First-principles data

crystal  symmetry  system  theory  remark  net spin on the atom (in its Voronoi cell) [electrons]
4H-SiC  P6$_{3}$mc  complex formed by a phosphorus dopant on a carbon site and a chlorine dopant on a carbon site, 4H polytype, charge -1, spin 1/2, on the hexagonal site of C and the quasi-cubic site of C, about C1 symmetry, nucleus: P with 4 Si at 2.10 to 2.15 Å, part of the defect, 4.85 Å from the atom with the most spin  r2SCAN on HSE06 geometries  probably depends on the cell's size  0.000
monoclinic HfO2  P21/c  La on Hf's site next to Sc on Hf's site, charge -1, spin 1/2, about C1 symmetry, nucleus: Hf with 7 O at 2.02 to 2.30 Å, 3.82 Å from the atom with the most spin  r2SCAN on HSE06 geometries  this charge is never the stable one  0.003